Simulation summary

| Crystal | System | Theory | Remark | Result |
|---|---|---|---|---|
| AlN | B-for-Al substitution neighboring H in an interstitial position (B(Al)–H(i)), charge -1, Cs symmetry, local vibrational mode: the 2nd highest of 5, a bend or wag of H across its bond to B | RPBE at r2SCAN's lattice | - | harmonic vibrational wavenumber 1641 1/cm |
| pristine Mo(110) | ordered monolayer of the sulfonic acid C8H18O3S (R-SO3H → RSO3* + ½ H2, R = octyl), Γ = 3.58 molecules nm⁻², 1/cell | rev-vdW-DF2 | this kind of calculation missed its lab check; such tilts were far too large | tail-group tilt (from surface normal) 51 ° |
| amorphous oxide with a metal composition of In:Ga:Zn = 3:1:1 | O atom (bonded to 3 In and 1 Zn; 3.44 Å from the defect) at interstitial H (charge -1; as H on metal; nearest metals In at 1.7 Å, In at 2.1 Å, In at 3.1 Å, In at 3.5 Å and Ga at 4.0 Å) | r2SCAN meta-GGA | such values missed their lab check; a learned potential made the glass; usually not the lowest form at this charge; includes a lasting rearrangement of the glass | ¹⁷O C_Q 1.95 MHz; asymmetry parameter of the nuclear quadrupole interaction 0.43 |
| *AlHCl2 → *AlCl2 + *H over Ru(0001) | - | rev-vdW-DF2 | this method missed its lab check | Ea from the adsorbed reactant 0.07 eV; apparent activation energy relative to the gas-phase reactant -2.86 eV |
| gaseous IrO4 | name: iridium tetroxide | ωB97M-V//ωB97X-D3(BJ) | not checked against measurements; unsure, as CCSD(T) disagrees | adiabatic ionization potential 10.36 eV; VEA 3.41 eV; EA_ad 3.67 eV; vertical electron detachment energy of the anion 3.96 eV |
| pristine monolayer hexagonal BN (h-BN), free-standing, with a single cadmium atom on it | - | HSE06+rVV10 on r2SCAN+rVV10 geometries | not checked against measurements | permeation barrier across the sheet, referenced to the landing site 10.90 eV |
| La-for-Hf substitution in the amorphous HfO2 layer of an Pt(111)-electrode stack | site in the amorphous HfO2 film with 7 O bonds, 8.9 Å from the electrode's outermost plane at interface 2, 9.9×10¹³ cm⁻² | r2SCAN meta-GGA | one site in one model; the charge is unsure | q at EF of the electrode -1 e |
| reaction Co(Me-amd)2* + H* → Co(Me-amd)* + HMe-amd* on Al/Co-terminated CoAl(110) | HMe-amd: N,N'-dimethylacetamidine, Me-amd: N,N'-dimethylacetamidinate | rev-vdW-DF2 | this method puts whole depositions too far uphill | energy of reaction with all species adsorbed separately 0.52 eV |
| bare TiN(100) surface | reaction [C4H9S]* + MoOCl4 → Cl* + [C4H9S]MoOCl3 at a full inhibitor layer of butanethiol (bound by BuSH → C4H9S* + ½ H2; 5.6 per nm²), A = 1.78 nm², P = 10 Pa | transition-state theory on r2SCAN+rVV10 | not checked against measurements; in the adsorbed product the ligand only bridges to the surface; other bonds change too; the reference layer relaxed to a lower form; with estimated vibrations | Ea for desorption of the gaseous product (Arrhenius, 400 °C) 1.55 eV; log10 of the pre-exponential factor for product desorption in s⁻¹ at 400 °C 20.6; lg(k_des/s⁻¹) for gaseous product desorption, T = 400 °C 9.0 |
| gas-phase reaction CH3C(NH)NH2 → CH2C(NH)NH2 + H | - | ωB97M-V//PBE0-D3(BJ) | not checked against measurements | molar reaction enthalpy at 298 K 400.7 kJ mol⁻¹ |
| amorphous oxide with a metal composition of In:Ga:Zn = 4:1:1 | In atom (with a share of the trapped electrons; neighbours O at 2.12, 2.16, 2.21 and 2.24 Å; nearest metal Ga at 2.77 Å; 2.04 Å from the defect) at an O vacancy (charge 0; the missing O was bonded to 2 In, 1 Ga and 1 Zn; nearest metals Ga at 1.3 Å, In at 2.0 Å, In at 2.4 Å, Zn at 2.5 Å and In at 3.5 Å) | r2SCAN meta-GGA | not checked against measurements; a learned potential made the glass; with the core hole its sign may differ | In 1s binding energy shift in the initial-state approximation, relative to the In mean in the pristine film 0.25 eV; initial-state ΔBE(In 1s) vs. the same atom without the defect 0.17 eV |
| amorphous oxide with a metal composition of In:Ga:Zn = 5:1:6 | O atom (neighbours Ga at 1.97 Å (which has 5 O), Zn at 2.06 Å (5 O), In at 2.11 Å (5 O), In at 2.24 Å (6 O); 2.59 Å from the defect) at an O vacancy (charge 0; the missing O was bonded to 3 In and 1 Zn; nearest metals In at 1.5 Å, Zn at 1.8 Å, In at 2.3 Å, In at 2.9 Å and Zn at 3.3 Å), 1 eV broadening, energies calibrated against the measured ZnO peak | LAK with a full core hole on r2SCAN geometries | such values missed their lab check; a learned potential made the glass | O K-edge absorption onset at a cross section of 0.25 Mb 531.64 eV; normalized first moment of the O K-edge XAS spectrum over 528–548 eV 538.52 eV; 1st peak energy in O K-XANES (of 2 peaks) 534.5 eV; hν at the 2nd of 2 O K-edge absorption maxima 544.1 eV |